According to r²SCAN, Er<sub>2</sub>MgGe<sub>2</sub> [P4/mbm] has a stiffness coefficient c<sub>11</sub> of 144 GPa, a stiffness coefficient c<sub>12</sub> of 45.4 GPa, a stiffness coefficient c<sub>13</sub> of 52.6 GPa, a stiffness coefficient c<sub>33</sub> of 152 GPa, a stiffness coefficient c<sub>44</sub> of 82.4 GPa and a stiffness coefficient c<sub>66</sub> of 74.1 GPa.
At the r²SCAN+rVV10 level, Y3Zr2Sb3 [P63/mcm] shows a stiffness coefficient c<sub>11</sub> of 169 GPa, a stiffness coefficient c<sub>12</sub> of 69.4 GPa, a stiffness coefficient c<sub>13</sub> of 32.3 GPa, a stiffness coefficient c<sub>33</sub> of 193 GPa and a stiffness coefficient c<sub>44</sub> of 44.7 GPa.
At the r²SCAN+rVV10 level, GaAl2Sb3 [Cc] shows a stiffness coefficient c<sub>44</sub> of 29.4 GPa, a stiffness coefficient c<sub>55</sub> of 29.2 GPa, a stiffness coefficient c<sub>66</sub> of 35.5 GPa, a stiffness coefficient c<sub>15</sub> of 9.0 GPa, a stiffness coefficient c<sub>25</sub> of -8.9 GPa and a stiffness coefficient c<sub>35</sub> of 0.0 GPa.
At the r²SCAN+rVV10 level, C10H8Cl2Fe [C2/c] shows a stiffness coefficient c<sub>44</sub> of 4.5 GPa, a stiffness coefficient c<sub>55</sub> of 9.6 GPa, a stiffness coefficient c<sub>66</sub> of 7.2 GPa, a stiffness coefficient c<sub>15</sub> of 4.7 GPa, a stiffness coefficient c<sub>25</sub> of -0.9 GPa and a stiffness coefficient c<sub>35</sub> of -1.4 GPa.
At the r²SCAN+U level, Ca<sub>2</sub>Ni<sub>3</sub>O<sub>8</sub> [C2/m] shows a stiffness coefficient c<sub>46</sub> of -0.3 GPa.
According to r²SCAN+rVV10, La<sub>4</sub>Bi<sub>3</sub>N<sub>2</sub> [C2/m] has a stiffness coefficient c<sub>11</sub> of 55.6 GPa, a stiffness coefficient c<sub>12</sub> of 47.1 GPa, a stiffness coefficient c<sub>13</sub> of 22.6 GPa, a stiffness coefficient c<sub>22</sub> of 65.3 GPa, a stiffness coefficient c<sub>23</sub> of 24.3 GPa and a stiffness coefficient c<sub>33</sub> of 53.1 GPa.
At the r²SCAN level, Pd<sub>6</sub>P [P2<sub>1</sub>/c] shows a stiffness coefficient c<sub>46</sub> of -1.3 GPa.
According to r²SCAN+U, FeP2TeO8 [P-1] has a stiffness coefficient c<sub>24</sub> of -0.6 GPa, a stiffness coefficient c<sub>25</sub> of -4.6 GPa, a stiffness coefficient c<sub>26</sub> of 4.2 GPa, a stiffness coefficient c<sub>34</sub> of 0.7 GPa, a stiffness coefficient c<sub>35</sub> of -20.2 GPa and a stiffness coefficient c<sub>36</sub> of 3.7 GPa.